First-principles data

Compound; Case; Theory; Remark; Result
hydroxylated α-cristobalite SiO2(101) (single silanols, 4.9 OH/nm²); band of the scissor of OH2 bonded to Mg (one mode per cell) at the reacting site before the step Mg-O-H* + HfCl4 → Mg-O-HfCl3* + HCl (earlier: MgCp2 binds at O-H and loses Cp as CpH, then H2O replaces the grafted group's Cp with OH, releasing CpH), 1.6 nm² cell; rev-vdW-DF2; "not checked against measurements; other bonds also changed, which the equation doesn't show"; integrated IR absorption intensity per cell, polarised along the surface normal 13 km/mol
clean (111) surface of copper; "surface Cu atom (bonded to 9 Cu, and to Ti of the adsorbate; level with the adsorbate-free surface's top heavy atom; Cu-Cu 2.48 to 2.56 Å, Cu-adsorbate Ti 3.09 Å; one of 2 alike) beside the adsorbed product of the step Ti(NMe2)3* → Ti(NMe2)2* + NMe2* (earlier: Ti(NMe2)4 dissociates at its bond to NMe2), coverage 1.14 per nm²"; r2SCAN ΔSCF on r2SCAN+rVV10 geometries; "its lab check passed, but had no case like this; the product may have lower forms"; "Cu 2p3/2 BE (vs. EF, one-point calibration to experiment) 932.54 eV; Cu 2p3/2 core-level shift with respect to the substrate line -0.26 eV; initial-state component of the Cu 2p3/2 binding energy shift with respect to the substrate line -0.34 eV; ΔBE_final(Cu 2p3/2) vs. substrate peak 0.08 eV"
clean MgO(100) slab; ligand transfer O* + BF3 → O-BF2* + F*, which hands F to a top Mg atom (originally bonded to 5 O), 1.41 nm² cell; rev-vdW-DF2//r2SCAN+rVV10; not checked against measurements; "ΔE_ads before reaction (negative if bound) -1.95 eV; reaction energy ΔEr from the isolated reactants to the product 0.06 eV"
the aqueous cleavage of the Si-N bond of Si(OH)3-NHSi(OH)3 (a cluster model of silicon nitride) by H2PO4⁻; 3 further explicit waters, etchant at 1 mol/L, associative path; r2SCAN-D4/SMD//B3LYP-D4; "this method missed its lab check; ωB97M-V's Si-N barriers are far below those from measured etch rates"; "effective activation Gibbs energy at 25 °C (maximum rise above the lowest preceding minimum, reactants included) 56.5 kJ mol⁻¹; log10 of the Eyring rate constant per bond (s⁻¹) at 25 °C and 1 M etchant 2.9"
the reaction AlI3* → AlI2* + I* on Al-terminated Al3Ta(110) precovered with 17.2 Al per nm²; 1.4 nm² cell; harmonic transition-state theory on optB88-vdW//rev-vdW-DF2; "the same calculation in rev-vdW-DF2 missed its lab check on clean surfaces' barriers; may be too fast, as any rise to the separated fragments isn't counted"; "log10(k1/s⁻¹), forward step, T = 200 °C 11.6; log10(k1/s⁻¹), forward step, T = 300 °C 11.7; log10(k1/s⁻¹), forward step, T = 400 °C 11.8; log10 of the reaction probability per incident gas molecule at 300 °C 0.0"
reaction of the F⁻ anion with SiF3–OSiH3 (model compound for SiO2) that cleaves the Si–O linkage in water; 3 further explicit waters, etchant at 1 mol/L, an alternative to the lowest path found, associative path; PBE0-D3(BJ)/SMD//B3LYP-D4; "this method missed its lab check; rough, as a constrained structure stands in for a saddle"; effective activation Gibbs energy at 25 °C (maximum rise above the lowest preceding minimum, reactants included) 41.0 kJ mol⁻¹
corundum (Al2O3); complex of C replacing O and Ga replacing Al, in its lowest form at each charge; DD-r2SCAN; not checked against measurements; relaxation volume of the defect with charge 0 8.1 Å³
α-GaN; complex of Ca replacing Ga and Mg replacing Ga, charge 0, spin 1, about C1 symmetry, nucleus: N with 3 Ga at 1.95 to 1.99 Å and 1 Ca at 2.27 Å, 3.85 Å from the atom with the most spin; HSE06; -; "¹⁴N isotropic hyperfine coupling constant 13.6 MHz; dipolar hyperfine coupling T of ¹⁴N (A∥ = A_iso + 2T) 17.6 MHz; ¹⁴N quadrupole coupling constant e²qQ/h 3.96 MHz; η 0.03; atomic spin population (Voronoi partitioning) 0.749 electrons; local s-channel spin population (PAW-sphere projection) 0.019 electrons"